## Ru (P63/mmc), randomly placed Ir atoms on Ru sites, 6.2 per 100 lattice sites
r²SCAN on PBEsol geometries results
approx. Ru share of PDOS(EF): 95 %
approx. Ir share of PDOS(EF): 5 %

## Cu2Al3 (P-3m1), antisite disorder, long-range order parameter 0.00, where 1 is ordered and 0 random
r²SCAN on PBEsol geometries results
remark: the lattice partly rebuilt itself on relaxing; a cell changed shape, which a film might not allow; not fully relaxed
approx. Al share of PDOS(EF): 37 %
approx. Cu share of PDOS(EF): 63 %

## CoSi2 (Fm-3m), randomly placed Sb atoms on Si sites, 2.9 per 100 lattice sites, or 4% of the Si sites
r²SCAN on PBEsol geometries results
approx. Co share of PDOS(EF): 78 %
approx. Si share of PDOS(EF): 21 %
approx. Sb share of PDOS(EF): 1 %

## Cu (copper) (Fm3̄m), random distribution of Ni on the Cu sublattice, 25.0 per 100 lattice sites
r²SCAN on PBEsol geometries results
approx. Cu share of PDOS(EF): 39 %
approx. Ni share of PDOS(EF): 61 %

## Ru₆₀Ta₁₅C₂₅ in amorphous form, melt-quenched
r²SCAN on PBEsol geometries results
remark: some light atoms bonded to each other; a learned potential made the glass
estimated proportion of the projected density of states (PDOS) at EF due to Ru: 86 %
estimated proportion of the projected density of states (PDOS) at EF due to Ta: 11 %
estimated proportion of the projected density of states (PDOS) at EF due to C: 3 %

## Ni₅₄Al₃₆O₁₀ in amorphous form, melt-quenched
r²SCAN on PBEsol geometries results
remark: its elements have begun to separate, so it may depend on the cell's size; a learned potential made the glass
estimated proportion of the projected density of states (PDOS) at EF due to Ni: 95 %
estimated proportion of the projected density of states (PDOS) at EF due to Al: 4 %
estimated proportion of the projected density of states (PDOS) at EF due to O: 1 %

## W (tungsten) (Im3̄m), random distribution of Zn on the W sublattice, 6.0 per 100 lattice sites
r²SCAN on PBEsol geometries results
approx. W share of PDOS(EF): 98 %
approx. Zn share of PDOS(EF): 2 %

## Al₃Sc (scandium trialuminide) (Pm3̄m), random distribution of Ag on the Al sublattice, 2.9 per 100 lattice sites, or 4% of the Al sites
r²SCAN on PBEsol geometries results
approx. Sc share of PDOS(EF): 70 %
approx. Al share of PDOS(EF): 26 %
approx. Ag share of PDOS(EF): 3 %

## Al₂Ti (Cmmm), chemical (antisite) disorder, long-range order parameter 0.74, where 1 is ordered and 0 random, begun with parallel moments
GGA-PBEsol results
remark: relaxed without spin
approx. Ti share of PDOS(EF): 90 %
approx. Al share of PDOS(EF): 10 %

## amorphous W36Si54C10, melt-quenched
r²SCAN on PBEsol geometries results
remark: a learned potential made the glass
estimated proportion of the projected density of states (PDOS) at EF due to W: 83 %
estimated proportion of the projected density of states (PDOS) at EF due to Si: 14 %
estimated proportion of the projected density of states (PDOS) at EF due to C: 3 %

## Al (aluminum) (Fm3̄m), random distribution of As on the Al sublattice, 2.9 per 100 lattice sites
r²SCAN on PBEsol geometries results
approx. Al share of PDOS(EF): 94 %
approx. As share of PDOS(EF): 6 %

## TiSi₂ (titanium disilicide) (Fddd), random distribution of Ag on the Ti sublattice, 11.9 per 100 lattice sites, or 36% of the Ti sites
r²SCAN on PBEsol geometries results
approx. Ti share of PDOS(EF): 59 %
approx. Si share of PDOS(EF): 30 %
approx. Ag share of PDOS(EF): 11 %